Computed values

- vacant Si site near the boundary between HfSiO4 and a Si(001) substrate, 0.4 Å into the Si from interface 1, the upper (001) face of Si against HfSiO4, at a site bonded to 2 O + 2 Si: HSE06 (remark: one site in one model; this method missed its lab check) isotropic HFCC (29Si) of the atom with the largest spin population, charge state -1 -229.1 MHz
- H interstitial near the interface of SiO2 on both c-plane faces of 4H-SiC (model no. 3), 0.1 Å into the amorphous SiO2 from interface 2, the C face, (000-1), of 4H-SiC against SiO2, bonded to 1 C at charge +1, bonded to 1 Si at charge -1: HSE06 (remark: one site in one model; this method missed its lab check) isotropic HFCC (29Si) of the atom with the largest spin population, charge state 0 -1457.9 MHz